When BiAlPAs (Pmm2) is calculated with PBEsol (remark: without LO-TO splitting), the highest Γ-point phonon frequency is 399 cm-1.
When dhcp palladium is calculated with TPSS, the DOS within ~0.2 eV of EF is 2.174 states/eV per atom and the average vF is 2.342 10⁵ m/s.
When InAlN₂ (R3m) (cell parameters taken from InGaN₂) is calculated with LDA, the direction-averaged hole mass mh (harmonic mean) is 0.300 mₑ.
When AlZrCN (P4/mmm) (-0.75% equibiaxial strain in (001)) is calculated with PBEsol, the average volume per atom is 10.9 Å³ per atom.
We ran PBE+D3(BJ) on WSSe (Cm) (-1.6% biaxial strain in the (100) plane) and found that its cell length a is 25.72 Å, its cell length b is 3.165 Å, its c lattice constant is 5.479 Å, its density is 8.990 g/cc, its mean distance to the closest neighbouring atom is 2.441 Å and its smallest first-neighbour distance of tungsten is 2.396 Å.
We ran rev-vdW-DF2 on TaTiRu₂Co₂ (Imm2) and found that its DOS within ~0.2 eV of EF is 1.248 states/eV per atom.
We ran PW91 on NbRu (R-3m) (remark: doubtful: it includes the strain energy of another functional's geometry) and found that its energy relative to the CsCl-type phase is 219.5 meV atom⁻¹.
We ran HSE06@PBE on Y₂CdP₂Br₂ (R3m) and found that its theoretical lowest direct bandgap is 1.212 eV.
When Au3Ni (Pm-3m) (on the lattice of Pt3Ni) is calculated with PBEsol, the average vF is 6.172 10⁵ m/s and the largest atomic spin magnetic moment is 0.000 μ_B.
We ran MACE-MPA-0 (machine-learned potential) on TeSi3O8 (C2) (remark: without LO-TO splitting) and found that its highest Γ-point phonon frequency is 1138 cm-1.
We ran PET-OMat-S (machine-learned potential) on RhCu (P-6m2) and found that its average volume per atom is 13.2 Å³ per atom.
We ran PET-MAD-S 1.6 (machine-learned potential) on NaAuSe (P6₃/mmc) (remark: doubtful: the cell is unstable against strain in DFT) and found that its G_VRH is 12.05 GPa, its E_VRH is 32.92 GPa, its C11 is 101.4 GPa, its C12 is 78.46 GPa, its C13 is 14.31 GPa and its C33 is 36.56 GPa.
When GaAlAs₂ (P3m1) (-2.4% equibiaxial strain in (0001)) is calculated with PBE+D3(BJ), the theoretical Eg is 0.96 eV.
We ran LDA on boron phosphide (R-3m) and found that its direction-averaged hole mass mh (harmonic mean) is 0.266 mₑ.
We ran PBEsol on ReRu (Pm-3m) and found that its density is 16.77 g/cc, its mean distance to the closest neighbouring atom is 2.644 Å, its cell length a is 3.053 Å and its minimum distance from Ru to any other atom is 2.644 Å.
We ran PBEsol on SrMg₄Si₃ (P4/mmm) and found that its density is 2.576 g/cc, its mean distance to the closest neighbouring atom is 2.724 Å, its cell length a is 4.488 Å, its c lattice constant is 8.614 Å and its mean Sr-site bond distance (CN = 16) is 3.463 Å.
When BaCaSn₂O₆ (P4/mmm) is calculated with PBEsol, the average volume per atom is 13.6 Å³ per atom.
We ran RPBE on Bi₂TiAlO₆ (R3) and found that its DOS within ~0.2 eV of EF is 0.325 states/eV per atom.
When Gd₂YO₂ (I4/mmm) is calculated with PBEsol, the magnetic moment per atom is 2.89 μB/atom.
We ran PBE on Ni₂GeSi (Pmm2) and found that its average volume per atom is 12.6 Å³ per atom.
When NbWMo (P3m1) (6 GPa) is calculated with PBE, the average volume per atom is 16.1 Å³ per atom.
When MgHgS₂ (R3m) (-1.5% equibiaxial strain in (0001)) is calculated with r2SCAN, the lattice strain Δd/d0 of the (0001) planes is 1.357 %.
When BaSrZr₂O₆ (Amm2) is calculated with PET-OMat-S (machine-learned potential), the average volume per atom is 14.9 Å³ per atom.
We ran PBEsol on yttrium niobate (P2/c) and found that its bulk modulus K is 161 GPa.
We ran LDA on WGeO4 (P4/mmm) (remark: without LO-TO splitting) and found that its highest Γ-point phonon frequency is 650 cm-1.
When TiTaWCo₉ (P4mm) is calculated with EAM (force field), the bulk modulus K is 188 GPa.
We ran r2SCAN on Ge₅Si₃ (P3m1) (biaxially strained by +2.4% in the (0001) plane, cell otherwise fixed) and found that its theoretical Eg is 0.31 eV.
We ran r²SCAN+rVV10 on VMoSSe₃ (P3m1) (cell parameters taken from TaMoSSe₃) and found that its DOS within ~0.2 eV of EF is 0.083 states/eV per atom, its degree of spin polarisation around EF is -35.97 % and its largest atomic spin magnetic moment is 1.111 μ_B.
We ran PBEsol on AlNb₂AsS₄ (P-3m1) (remark: doubtful: it includes the strain energy of another functional's geometry) and found that its ΔHf is -0.84 eV per atom.
When BaSrTi2O6 (P4mm) (+3% biaxial strain in the (001) plane) is calculated with CHGNet 0.3.0 (machine-learned potential), the average volume per atom is 13.2 Å³ per atom.
When Zn7SeSTe5 (Cm) is calculated with WC, the direction-averaged hole mass mh (harmonic mean) is 0.219 mₑ.
When LaYAl₂O₆ (P4/mmm) is calculated with PBE, the ΔHf is -3.20 eV per atom.